First-principles data

Crystal  Symmetry  Theory  Bulk modulus [GPa]
Zr5Sb3As  P6_3/mcm  DFT-r2SCAN  118